According to PBE0-D3(BJ)//ωB97X-D3(BJ), the gas-phase reaction NbCl₅ + CH₃SH → Nb(CH₃S)Cl₄ + HCl (remark: the same calculation in ωB97M-V missed its lab check on activation energies; the saddle lies below the separated products) has a ΔH‡ (298 K, singlet path, vs. separated reactants) of 0.5 kJ mol⁻¹.

At the ωB97M-V//ωB97X-D3(BJ) level, the bimolecular gas-phase abstraction step SiH₃ + Ti(CH₃)Cl₃ → SiH₃Cl + Ti(CH₃)Cl₂ (remark: this method missed its lab check on activation energies) shows an enthalpic barrier at 298 K from infinitely separated reactants along the doublet reaction path of -7.7 kJ mol⁻¹.

According to PW6B95-D3(BJ)//ωB97X-D3(BJ), the gas-phase Cp protonolysis RuEtCp(CO)2 + CH₃CH₂OH → Ru(CH₃CH₂O)(C₂H₅)(CO)₂ + CpH (remark: the same calculation in ωB97M-V missed its lab check on activation energies; the saddle lies below the separated products) has a ΔH‡ (298 K, singlet path, vs. separated reactants) of 123.6 kJ mol⁻¹.

According to CCSD(T)//ωB97X-D3(BJ), the gas-phase reaction Al(CH₃)(OH)₂ + H₂O → Al(OH)₃ + CH₄ (remark: the same calculation in ωB97M-V missed its lab check on activation energies) has a ΔH‡ (298 K, singlet path, vs. separated reactants) of 0.7 kJ mol⁻¹.

At the PBE0-D3(BJ)//ωB97X-D3(BJ) level, the gas-phase reaction SiH₂I₂ + CH₃CH₂OH → SiH₂IOCH₂CH₃ + HI (remark: the same calculation in ωB97M-V missed its lab check on activation energies) shows a ΔH‡ (298 K, singlet path, vs. separated reactants) of 14.6 kJ mol⁻¹.

At the PBE0-D3(BJ)//ωB97X-D3(BJ) level, the gas-phase ligand-exchange reaction WOF₄ + SiH₂I₂ → WOF₃I + SiH₂FI (remark: not checked against measurements) shows a ΔH‡ (298 K, singlet path, vs. separated reactants) of 51.0 kJ mol⁻¹.

According to PW6B95-D3(BJ)//ωB97X-D3(BJ), the gas-phase oxidative addition Rh(hfac)(CO)2 + N2H4 → Rh(hfac)(NH2)2(CO)2 (hfac: hexafluoroacetylacetonate) (remark: the same calculation in ωB97M-V missed its lab check on activation energies; spin-contaminated) has a ΔH‡ (298 K, singlet path, vs. separated reactants) of 186.2 kJ mol⁻¹.

At the r²SCAN-D4//ωB97X-D3(BJ) level, the gas-phase ligand-exchange reaction TiH₂F₂ + SiH₄ → TiH₃F + SiH₃F (remark: not checked against measurements; the saddle lies below the separated products) shows a ΔH‡ (298 K, singlet path, vs. separated reactants) of 84.2 kJ mol⁻¹.

According to r²SCAN-D4//ωB97X-D3(BJ), the gas-phase silylation reaction ScCl₃ + Si₂Cl₆ → Sc(SiCl₃)Cl₂ + SiCl₄ (remark: not checked against measurements) has a ΔH‡ (298 K, singlet path, vs. separated reactants) of 68.8 kJ mol⁻¹.

According to r²SCAN-D4//ωB97X-D3(BJ), the gas-phase oxidative addition MoHCp(CO)2 + SiH2Cl2 → MoH(SiH2Cl)CpCl(CO)2 (remark: the same calculation in ωB97M-V missed its lab check on activation energies) has a ΔH‡ (298 K, singlet path, vs. separated reactants) of -53.3 kJ mol⁻¹.

At the PBE0-D3(BJ)//ωB97X-D3(BJ) level, the gas-phase ligand-exchange reaction RuOF₄ + TiCl₄ → RuOClF₃ + TiCl₃F (remark: not checked against measurements) shows a ΔH‡ (298 K, singlet path, vs. separated reactants) of 15.6 kJ mol⁻¹.

According to PW6B95-D3(BJ)//ωB97X-D3(BJ), the gas-phase reaction Ti(CH₃)Cl₃ + N₂H₄ → Ti(NH₂NH)Cl₃ + CH₄ (remark: the same calculation in ωB97M-V missed its lab check on activation energies) has a ΔH‡ (298 K, singlet path, vs. separated reactants) of 19.6 kJ mol⁻¹.